[GGA-PBEsol] Y3RhGa3Sn2 in P-62m, hexagonal: formation energy = -0.78 eV/atom